elementary step *Al(CH3) + *H → *Al + *CH4 on the Al-terminated (110) surface of Al3Ta by rev-vdW-DF2 => Al-C separation at the saddle point for the dissociating bond 2.24 angstrom, r(C···H) of the newly forming bond in the transition structure 1.43 angstrom, modulus of the imaginary harmonic frequency of the transition structure on a rigid slab 1336 cm-1, ZPE difference between transition state and initial state -0.01 eV
HfO2 (space group Pca21), interstitial Li, in the growth that favours it most, with chemical potentials relative to the elements of -0.53 eV for Li by r2SCAN with HSE06 band edges (remark: a lower state may be missing; not checked against measurements) => formation energy in the +1 charge state with the Fermi level at the valence band maximum -2.76 eV, formation energy with the Fermi level at midgap 0.28 eV
amorphous In-Ga-Zn oxide (In:Ga:Zn = 3:2:1), In atom (bonded to 6 O; 3.70 Å from the defect) at an O vacancy (charge 0; the missing O was bonded to 2 In, 1 Ga and 1 Zn; nearest metals Zn at 1.7 Å, Ga at 1.7 Å, In at 2.6 Å, In at 3.0 Å and In at 3.7 Å) by HSE06 on r2SCAN geometries (remark: such values missed their lab check, which had only other elements; a learned potential made the glass) => quadrupole coupling constant C_Q of ¹¹⁵In 205 MHz
amorphous Si3N4 surface terminated with 4.3 NH2 and 4.3 NH per nm², etch step (*N)3Si(NH2) + HF(g) + H2O(g) → (*N)2SiF(NH2) + *NH + H2O(g) (HF breaking the Si-N back bond, with H2O as the proton's relay), at the Si that starts bonded to N at 1.73, N at 1.73, N at 1.79 and N at 1.79 Å, whose 1.79 Å bond breaks, 1.16 nm² cell by r2SCAN+rVV10 (remark: not checked against measurements; one patch of a glass that a learned potential made; one site of one small amorphous model; the surface is metastable, as it has a lower form) => ΔE_ads of the co-adsorbed reactant pair (negative if favorable) -1.74 eV, reaction energy E_rxn (separated reactants to separated products, best of the sites sampled) -2.14 eV
gaseous FeCl(CO)3, name: tricarbonylchloroiron by ωB97X-D3(BJ) (remark: a ground state's spin is unsure) => Fe–Cl distance 2.227 angstrom, shortest central atom–ligand distance d(Fe–C) 1.792 angstrom, largest Fe–C separation between centre and ligand 1.871 angstrom, minimum C-Fe-C angle 94 deg, largest ∠C–Fe–C 173 deg, C-Fe-Cl bond angle (min.) 86 deg
atomic H adsorbed on Ir(211) precovered with 3.7 N per nm², 1.09 nm² cell by rev-vdW-DF2 (remark: this method missed its lab check on clean surfaces) => ΔE_f (vs. H2(g)) -0.42 eV, E_ads − E_ads(clean surface), positive if weaker 0.35 eV
gaseous MoCl3(OtBu), name: (tert-butoxo)trichloromolybdenum by ωB97M-V//ωB97X-D3(BJ) => Mo(4d) character of the attached electron's orbital at the anion's equilibrium geometry 67 %, Cl(3p) character of the attached electron's orbital at the anion's equilibrium geometry 21 %, O(2p) character of the attached electron's orbital at the anion's equilibrium geometry 6 %, excess-electron orbital weight outside the occupied free-atom shells (relaxed anion) 4 %, √⟨r²⟩ of the excess-electron orbital at the anion's equilibrium structure 1.7 angstrom
HfCp(NMe2)3 adsorbed on amorphous SiO2 with 4.1 Si-CH3 per nm², coverage 0.69 per nm², intact by ωB97M-V//r2SCAN+rVV10 (remark: not checked against measurements; one small patch, and a learned potential made the glass) => adsorption energy E_ads (negative = exothermic) -0.85 eV
sapphire (aluminium oxide), missing Al atom (v(Al)), net spin 2 μB at charge +1 and 3 μB at charge 0, in a metastable form at charge +1 by DD-r2SCAN (remark: may be a broken-symmetry spin state; the spin is unsure) => (0/+1) donor level above the valence band 2.03 eV, (0/+1) donor level below the conduction band 8.12 eV
gaseous ReO3Me, name: methyltrioxorhenium by r2SCAN-D4//ωB97X-D3(BJ) => vertical ionization potential 11.55 eV
ZrO2 (polar orthorhombic Pca2₁) doped with Al on 6.25% of the cation sublattice and charge-balanced by vacancies on 1.56% of O sites, (111) film at 0% biaxial strain, one quasi-random Zr30Al2O63 cell, uniform polarization reversal with the polar and spacer layers swapping roles by LDA (remark: not checked against measurements) => polarisation switching barrier 27.4 meV per formula unit, end-point energy difference of the switching path (final minus initial) at fixed dopant arrangement 25.0 meV per formula unit, P_s = ΔP/2 along the c axis 42.4 μC/cm2
rutile TiO2 with 2 Ti replaced by Y and 1 oxygen vacancy in a supercell of 8 formula units, lowest arrangement found, (001) film at 0% biaxial strain, space group Imm2, the ideal rutile cell's axes a ≤ b by r2SCAN+rVV10 (remark: this method missed its lab check; r2SCAN+rVV10 missed a lab check of how strain shifts anatase's soft mode; undoped rutile TiO2 comes out much too soft) => soft-mode frequency (E ∥ a) 251 cm-1, frequency of the b-polarised soft phonon 251 cm-1, soft-mode frequency ω_s in the c direction 123 cm-1, soft-mode dielectric strength normalised to the sum over all polar phonons (E ∥ a) 0.29, ratio of the soft-mode dielectric strength to the ionic permittivity along b 0.29, relative weight of the soft mode in the phonon part of the permittivity (E ∥ c) 0.27